First-principles data

Crystal, Symmetry, Theory, Negative of the ratio of the real to the imaginary part of the permittivity at 633 nm, Optical reflectivity at a wavelength of 633 nm [%], Imaginary part of the interband dielectric function averaged over 800–2500 nm, ⟨σ_abs⟩/V over the 700–1350 nm band for a small sphere in H₂O [μm² per μm³], ⟨σ_abs⟩/V over the 400–700 nm band for a small sphere in H₂O [μm² per μm³]
Ti2Bi2La2O3, I4/mmm, r2SCAN, 0.00, 37, 12.3, 5.5, 11.1